r2SCAN+rVV10 gives tetragonal BaTe₂(112) deposited on rhombohedral BaTiO₃(112̄0) an interface separation energy of 0.972 J m⁻², a shortest nearest-neighbour distance across the interface of 2.49 Å and an interface dipole (ID) of 0.0327 eV. r2SCAN+rVV10 gives monoclinic NbAs₂(201̄) deposited on hexagonal MoS₂(0001), lattice match 2 (remark: this method failed a lab check: work of separation) an interface separation energy of 0.389 J m⁻².